hybrid DFT (HSE06) gives a substitutional O on the site of a threefold N with two Al and one Ga neighbours, near the Si3N4/polar Al0.25Ga0.75N interface (depth 1.0 Å in the Al0.25Ga0.75N, N-polar (000-1) face against Si3N4, interface 2) (remark: one site in one model) an integrated spin density in charge state 0 of 0.00 Bohr magnetons, a d_min of the O atom (bond to Al, q = 0) of 1.820 Å and a q_IAO(O), charge state 0 of -0.83 e.
r2SCAN with half a core hole predicts that an O atom (neighbours Ga at 1.89 Å (which has 4 O), Ga at 1.97 Å (4 O), In at 2.20 Å (5 O); 1.97 Å from the defect) at an O vacancy (charge +2; the missing O was bonded to 1 In and 2 Ga; nearest metals Ga at 2.0 Å, In at 2.0 Å, Ga at 3.0 Å, Ga at 3.1 Å and Ga at 3.5 Å) in non-crystalline In–Ga–Zn oxide with [In]:[Ga]:[Zn] = 2:3:1 (remark: such values missed their lab check; a learned potential made the glass) has an O K-edge XAS onset shift vs. the same atom in the defect-free structure of -0.39 eV and an O K-edge XAS centroid shift vs. the same atom in the defect-free structure of -0.27 eV.
RPBE//rev-vdW-DF2 gives the reaction CH3CH(CH2)CH3* → CH3C(CH2)CH3* + H* on Al-terminated θ-CuAl2(001) precovered with 8.2 N per nm² (1.46 nm² cell) (remark: the surface itself rearranges; the layer rearranges into a higher form than its reference, and a lower one may exist; the layer rearranges into a lower form than its reference; the layer has a lower arrangement that the search missed; the search may have missed a lower arrangement of the layer; may include a further rebuilding of the surface) a reverse activation barrier from the separately adsorbed products of 0.94 eV.
harmonic transition-state theory on RPBE//rev-vdW-DF2 gives the reaction Co(CH2CHCH2)(CO)3* + O* → Co(CH2CHCH)(CO)3* + OH* on the Co(0001) surface (remark: a ligand is bound by another atom than usual) a log10 of the site-normalized forward rate constant in s⁻¹ at unit coverages, 200 °C of 1.9, a log10 of the site-normalized forward rate constant in s⁻¹ at unit coverages, 300 °C of 3.9 and a log10 of the site-normalized forward rate constant in s⁻¹ at unit coverages, 400 °C of 5.3.
r2SCAN molecular dynamics gives the recoil ejection of SiF(OH) from the surface of originally bare, Si–O–Si-bridged α-quartz SiO2(0001) to which HF has been added at 3.5 per nm² (19.79 eV kick of the SiF(OH) group as a whole away from the surface along its normal, attached through 2 Si-O bonds, Si 2.08 Å below the topmost atom, 1.44 nm² cell at 0 K, one trajectory, fragment = kicked atoms with any co-departing ligands, minus dropped ones) a retarding force on the leaving fragment at 7.01 fs of 8.63 eV/Å, a retarding force on the leaving fragment at 14.2 fs of 9.46 eV/Å, a retarding force on the leaving fragment at 23.18 fs of 8.85 eV/Å, a retarding force on the leaving fragment at 35.92 fs of 8.25 eV/Å, a retarding force on the leaving fragment at 66.17 fs of -10.45 eV/Å and a retarding force on the leaving fragment at 119.6 fs of -4.84 eV/Å.
LAK on r2SCAN geometries predicts that an O atom (bonded to 4 In; to 3 In without the defect; 2.67 Å from the defect) at interstitial H (charge -1; as H on metal; nearest metals In at 1.8 Å, In at 2.1 Å, In at 2.8 Å, Ga at 3.1 Å and In at 3.2 Å) in non-crystalline In–Ga–Zn oxide with [In]:[Ga]:[Zn] = 2:1:1 (remark: such values missed their lab check; a learned potential made the glass; usually not the lowest form at this charge) has a ¹⁷O C_Q of 1.15 MHz.
hybrid DFT (HSE06) gives C on Si's site next to interstitial Cl in diamond cubic Si (Fd-3m) (net spin 0 μB at charge +1 and 1 μB at charge 0) (remark: from an extrapolated curve; such values missed their lab check) a lattice relaxation energy in charge state 0, starting from the relaxed structure of charge state +1 of 0.13 eV and a Huang–Rhys factor S for relaxation in charge state 0 from the geometry of charge state +1 of 5.7.
DFT (LDA) gives polar orthorhombic (Pca21) HfO2 with Si on 3.12% of the cation sites and Ce on 3.12% of the cation sites (stress-free, one quasi-random Hf30SiCeO64 cell, single domain, axis 1 the long one and 3 along the polarization as counted from fluorite) (remark: not checked against measurements) an e33 of -1.60 C/m2, an e31 of -1.52 C/m2, an e32 of -1.44 C/m2, an e15 of -0.22 C/m2 and an e24 of 0.76 C/m2.
optB88-vdW//rev-vdW-DF2 gives the Al(CH3CH(CH2)CH3)3* → Al(CH3CH(CH2)CH3)2* + CH3CH(CH2)CH3* step on RuAl(100), Al-terminated, with a preadsorbed O layer of 13.6 atoms nm⁻² (surface cell area 1.61 nm²) (remark: the same calculation in rev-vdW-DF2 missed its lab check on clean surfaces' barriers; the layer has a lower arrangement that the search missed; the saddle has no imaginary mode on a rigid slab; the surface itself rearranges; the layer rearranges into a lower form than its reference; the search may have missed a lower arrangement of the layer; may include a further rebuilding of the surface) a transition-state level on the energy profile, with the gas-phase reactant as zero of -2.77 eV.
r2SCAN on HSE06 geometries predicts that B on Si's site next to F on O's site in HfSiO4 (I41/amd) (charge -1, spin 1/2, about Cs symmetry, nucleus: F with 2 Hf at 2.06 to 2.18 Å, part of the defect, 2.64 Å from the atom with the most spin) (remark: this charge is never the stable one) has a Voronoi spin population of the atom of 0.001 electrons.
PBEsol at r2SCAN's lattice predicts that a H interstitial defect neighboring substitutional Sn on the In site in zinc-blende InP (F-43m, No. 216) (charge 0, C3v symmetry, local vibrational mode: the highest of 4, mainly a stretch of P-H) has a harmonic vibrational frequency (64-site supercell, single k-point) of 2051 cm-1.
rev-vdW-DF2 gives the reaction CH3CH2I* → CH2CH2I* + H* on Ir(111) precovered with 1.9 (Cp) per nm² (1.61 nm² cell) (remark: this method missed its lab check on clean surfaces' barriers; the layer has a lower arrangement that the search missed; the clean surface's cell may differ in width; further bonds break past the saddle) a transition-state destabilisation relative to the clean surface, both energies referenced to the gas (positive = less stable) of 0.29 eV.
r2SCAN with HSE06 band edges predicts that substitutional Er on the Bi site in Aurivillius-phase SrBi2Ta2O9 (Cmc21, No. 36) has a minimum stable charge state of 0.00 e.
DFT (r2SCAN) gives substitutional C on the O site in monoclinic ZrO2 (P21/c, No. 14) (4-coordinate O site, mean O–Zr bond length 2.21 Å, spin-only moments 1 μB (charge -1) and 0 μB (charge -2)) (remark: one charge is never the lowest (negative U); the host also self-traps holes; such energies were too low in their lab check) a photon energy of vertical emission on hole capture at charge -2, if radiative of 1.25 eV and an E_opt (vertical), hole photoionization to the valence band from charge -1 of 2.97 eV.
r2SCAN on HSE06 geometries predicts that a vacancy on the B sublattice neighboring substitutional Si on the B site in c-BN (charge 0, spin 1, about Cs symmetry, nucleus: Si with 4 N at 1.62 to 1.72 Å, part of the defect, 4.0 Å from the atom with the most spin) (remark: the isotropic part lacks core polarization) has a Si-29 contact hyperfine constant of -0.66 MHz and an axial spin-dipolar term b of the ²⁹Si A-tensor (A∥ = a_iso + 2b) of 0.28 MHz.
DFT (PBEsol) predicts that rutile TiO2 with 2 Sc for Ti and 1 O vacancy in 8 formula units (lowest arrangement found, (110) film clamped to the lattice of SnO2, space group Cm) (remark: not checked against measurements; for one orientation of the dopants; the film keeps a shear from its dopants' order) has an in-plane strain εa imposed through the basal lattice constant (tensile > 0) of 2.64 % and an εin-plane imposed through lattice constant c (tensile strain positive) of 5.53 %.
r2SCAN+rVV10 on rescaled rev-vdW-DF2 geometries gives Cu substituting for one N atom in the outermost layer of the TiN(100) surface (Cu moves off-site on relaxation) (remark: the same calculation in rev-vdW-DF2 missed its lab check on pure metals) a replacement energy of N by Cu, with solid Cu as the Cu source and gaseous NH3 minus 3/2 H2 as the N reservoir of 3.13 eV.
transition-state theory on r2SCAN+rVV10 gives the reaction O-Ti(OEt)3* + H2O → O-Ti(OH)(OEt)2* + EtOH (co-reactant's ligand exchange; following O-H* + Ti(OEt)4 → O-Ti(OEt)3* + EtOH; the grafted Ti is bonded to one O and one OH of the surface) on hydroxylated anatase TiO2(001), with 4.7 terminal OH per nm² (1.28 nm² cell) (remark: this method missed its lab check on barriers; the products lie above the transition state) a log10 of the reaction rate per free site in s⁻¹ from the gas at 1 Torr and 100 °C of 1.0, a log10 of the reaction rate per free site in s⁻¹ from the gas at 1 Torr and 200 °C of 1.1, a log10 of the reaction rate per free site in s⁻¹ from the gas at 1 Torr and 300 °C of 1.2, a log10 of the reaction rate per free site in s⁻¹ from the gas at 1 Torr and 400 °C of 1.3, a common logarithm of the rate constant in s⁻¹ for the adsorbed reactant to cross the barrier at 100 °C of 4.8 and a common logarithm of the rate constant in s⁻¹ for the adsorbed reactant to cross the barrier at 200 °C of 6.6.
optB88-vdW//rev-vdW-DF2 predicts that the reaction dmap* + H2O2* → Hdmap* + OOH* on Ni(111) (Hdmap: 1-dimethylamino-2-propanol, dmap: 1-dimethylamino-2-propoxide) (remark: the same calculation in rev-vdW-DF2 missed its lab check; close to its periodic image, so may depend on the cell's size; no saddle was found on the path; a reactant or product has no intact minimum; further bonds break past the saddle) has a barrier along the proposed path, relative to the separately adsorbed reactants of 0.21 eV.
PBEsol on HSE06 geometries predicts that a vacancy on the O sublattice neighboring substitutional Ca on the Hf site in m-HfO2 (charge -1, spin 1/2, on the O site with 3 Hf at a mean 2.08 Å, about C1 symmetry, nucleus: O with 4 Hf at 2.08 to 2.25 Å, 4.92 Å from the atom with the most spin) (remark: the sign means little, as η is near 1) has a CQ(¹⁷O) of -0.72 MHz.
DFT (r2SCAN) gives an O atom (neighbours Zn at 2.01 Å (which has 4 O), In at 2.09 Å (5 O), Zn at 2.15 Å (5 O), In at 2.15 Å (5 O); 2.88 Å from the defect) at interstitial H (charge -1; as H on metal; nearest metals In at 1.8 Å, In at 1.9 Å, Zn at 2.8 Å, Ga at 2.9 Å and Zn at 3.2 Å) in non-crystalline In–Ga–Zn oxide with [In]:[Ga]:[Zn] = 5:1:3 (remark: not checked against measurements; a learned potential made the glass; usually not the lowest form at this charge; without the cell's charged background, about 0.2 eV higher per unit of positive charge; with the core hole its sign may differ) an initial-state O 1s core-level shift (CLS) from the mean O binding energy in the defect-free film of -0.27 eV and a ΔEB(O 1s, initial state) with respect to the same site in the defect-free cell of 0.27 eV.
HSE06 on r2SCAN geometries gives an O atom (bonded to 1 In, 2 Ga and 1 Zn; 2.79 Å from the defect) at an O vacancy holding one H (charge -1; as H on metal; the missing O was bonded to 1 In, 1 Ga and 2 Zn; nearest metals Zn at 1.6 Å, Ga at 1.7 Å, Zn at 2.0 Å, In at 2.6 Å and Zn at 3.2 Å) in non-crystalline In–Ga–Zn oxide with [In]:[Ga]:[Zn] = 4:2:3 (remark: such values missed their lab check; a learned potential made the glass; it may ionize in a larger cell; metals trap two of the electrons, and in HSE06 such forms are almost never as stable as charge +1) a ¹⁷O C_Q of -1.95 MHz.
TASK predicts that a Si vacancy (V_Si) near the interface of a coherent Si0.5Ge0.5 film on Si(001) (7.5 Å from interface 1 into the Si, bonded to 4 Si atoms) (remark: one site in one model; one charge is only metastable; the same calculation in HSE06 missed its lab check) has a thermodynamic charge transition level ε(+2/+1) referenced to the Si0.5Ge0.5 valence band maximum of -0.49 eV and a thermodynamic charge transition level ε(+1/0) referenced to the Si0.5Ge0.5 valence band maximum of -0.48 eV.
DD-r2SCAN gives substitutional Mg on the Al site neighboring substitutional Be on the Al site in wurtzite AlN (most stable geometry for each charge state) (remark: the pair may not be bound; not checked against measurements) a V_rel (q = -2, EF = VBM) of 1.7 Å^3, a relaxation volume for q = -2, EF at the CBM of -12.3 Å^3, a dE_f/dε_∥ ((001) biaxial strain, tension positive, charge state -2, EF = E_VBM) of -270 meV/%, a dE_f/dε for uniaxial stress ∥ [100] (ε > 0 in tension, q = -2, EF = E_VBM, min. over orientations) of -98 meV/% and a max. dE_f/dε over orientations (uniaxial stress ∥ [100], tensile ε > 0, q = -2, EF = E_VBM) of -93 meV/%.